We ran B3LYP-D4/C-PCM on the first transition state in the aqueous cleavage of the Si-O bond of Si(OH)2-O in the ring Si(OH)2O(Si(OH)2O) (a cluster model of strained SiO2) by HF (3 further explicit waters, etchant at 1 mol/L, associative path; at this point: Si-F forms and H transfer) and found that its d(Si–O) for the bond to the leaving group is 1.697 Å, its unsigned wavenumber of the imaginary mode is 157 cm-1, its bond-forming Si–F distance is 2.347 Å and its attack angle relative to the bond to the leaving group is 171 degrees.
When gaseous HfO2⁺ (doublet, cation of: hafnium dioxide) is calculated with ωB97X-D3(BJ), the ZPVE is 0.112 eV.
When the reaction AlH(Me-amd)* → Al(Me-amd)* + H* on Al/Rh-terminated RhAl(110) (Me-amd: N,N'-dimethylacetamidinate) is calculated with harmonic transition-state theory on optB88-vdW//rev-vdW-DF2 (remark: the same calculation in rev-vdW-DF2 missed its lab check on barriers), the log₁₀ of the forward rate constant k_f (s⁻¹) at 200 °C is 12.8, the log₁₀ of the forward rate constant k_f (s⁻¹) at 300 °C is 12.9, the log₁₀ of the forward rate constant k_f (s⁻¹) at 400 °C is 12.9 and the log₁₀(k_−1/s⁻¹), reverse step, per site with θ = 1 for each reacting adsorbate, T = 300 °C is 12.6.
When Nb-substituted 2H-MoS2 (P63/mmc, 2% of Mo replaced, N_Nb = 3.7×10²⁰ cm⁻³) (neutral dopants periodically arranged in the layered bulk, cell fixed to the undoped r2SCAN+rVV10 one, spin-orbit interaction omitted) is calculated with r²SCAN on r²SCAN+rVV10 geometries (remark: not checked against measurements), the number of delocalised holes introduced per dopant is 1.
We ran r²SCAN+rVV10 on ZrO2:Cd (Pca2₁, 6.25% cation-site substitution, 3.12% of O sites vacant for charge balance) (fully relaxed, one Zr30Cd2O62 SQS, uniform switching through the tetragonal P4_2/nmc structure) and found that its cell volume per cation at the saddle point is 34.18 Å^3 and its computed E_gap (at the transition state) is 3.80 eV.
When H2O + Hf(OH)3(NH2) → NH3 + Hf(OH)4 (in water) (1 M undissociated species in pure water, implicit solvent only) is calculated with PBE0-D3(BJ)/SMD//B3LYP-D4 (remark: checked against only a few measurements), the free energy of reaction ΔG_r (T = 25 °C) is -74.6 kJ mol⁻¹.
When the initial uptake of bis(cyclopentadienyl)dihydridomolybdenum with no inhibitor on pair of bare Ru(0001) and, as its reference, amorphous SiO2 with 4.1 OH/nm² (precursor partial pressure 10 Pa) is calculated with transition-state theory on rev-vdW-DF2//r²SCAN+rVV10 (no better than guessing on published processes) (remark: this method missed its lab check on sticking probabilities; first steps on ideal surfaces, not a film's selectivity; one patch of a glass that a learned potential made; the limits are for a further step that takes 1 s or no time; the slab has a lower form; this approach missed its lab check on selectivity; uptake on Ru(0001) may be too high; uptake on SiO2 may be too high), the lower bound on the uptake rate on Ru(0001) relative to that on SiO2 at 150 °C, as log10 is 4.5, the lower bound on the uptake rate on Ru(0001) relative to that on SiO2 at 250 °C, as log10 is 4.5, the upper limit of log10 of the uptake rate on Ru(0001) over that on SiO2 at 150 °C is 7.5 and the upper limit of log10 of the uptake rate on Ru(0001) over that on SiO2 at 250 °C is 6.9.
When thermal ALD of RuSi on Ru/Si-terminated CsCl-type RuSi(110) from RuCp2, then SiH3Cl (doses: 10 Pa for 2 s then 100 Pa for 10 s, with 5 s purges) is calculated with a mean-field microkinetic model on r²SCAN+rVV10//rev-vdW-DF2 (worse than guessing on published processes) (remark: this model missed its lab check; growth from the precursor alone may be false; the model has no sink for the precursor's carbon, so any that stays limits growth; some by-products' volatility is assumed; saturation is unsure, as dense layers rebuild the surface; no growth of RuSi, with solid C favoured; that may be false, as this functional puts deposition too far uphill), the net Ru GPC at 100 °C is 0.00 atoms/nm², the net Si GPC at 100 °C is 0.00 atoms/nm², the net Ru GPC at 200 °C is 0.00 atoms/nm², the net Si GPC at 200 °C is 0.00 atoms/nm², the net Ru GPC at 300 °C is 0.00 atoms/nm² and the net Si GPC at 300 °C is 0.00 atoms/nm².
When an ordered monolayer of the alcohol C4H10O (R-OH → RO* + ½ H2, R = butyl) on (111) face of bare copper is calculated with BEEF-vdW on rev-vdW-DF2 geometries (remark: not checked against measurements; a small difference, which magnifies errors), the differential reaction energy per molecule from 3.64 to 4.55 molecules/nm² (negative = favorable) is 0.0 eV and the differential reaction energy per molecule from 4.55 to 5.21 molecules/nm² (negative = favorable) is 0.5 eV.
When a Ga atom (bonded to 4 O; 3.56 Å from the defect) at interstitial H (charge -1; as H on metal; nearest metals Zn at 1.7 Å, In at 1.9 Å, Zn at 2.5 Å, In at 2.9 Å and Zn at 3.2 Å) in non-crystalline In–Ga–Zn oxide with [In]:[Ga]:[Zn] = 1:1:4 is calculated with r²SCAN (remark: not checked against measurements; a learned potential made the glass; usually not the lowest form at this charge; without the cell's charged background, about 0.2 eV higher per unit of positive charge; with the core hole its sign may differ), the Ga 1s binding energy shift in the initial-state approximation, relative to the Ga mean in the pristine film is -0.25 eV and the defect-induced initial-state shift in the Ga 1s binding energy of the same atom is 0.03 eV.
When the Ia-3 phase of In2O3 with tungsten incorporated at 3.12% of its indium sites (9.5×10²⁰ dopants per cm³) (neutral dopant in a periodic supercell, site coordinated by 6 O, undoped r2SCAN lattice parameters, site symmetry 2, without SOC) is calculated with HSE06 on r²SCAN geometries (remark: not checked against measurements; another form is close in energy, and other methods may prefer it), the mean energy of the lowest majority-spin W d level in the conduction band (above the valence band edge) is 2.82 eV, the bottom of the lowest majority-spin W d level in the conduction band (above the valence band edge) is 2.80 eV, the top of the lowest majority-spin W d level in the conduction band (above the valence band edge) is 2.85 eV, the occupancy of the lowest majority-spin W d level in the conduction band is 100 % and the share on W of the lowest majority-spin W d level in the conduction band is 72 %.
When the gas-phase reaction Zr(NMe2)3(OSiH3) → Zr(NMe2)2(OSiH3) + NMe2 is calculated with CCSD(T)//PBE0-D3(BJ) (remark: not checked against measurements), the bond-breaking enthalpy at 298 K is 372.5 kJ mol⁻¹.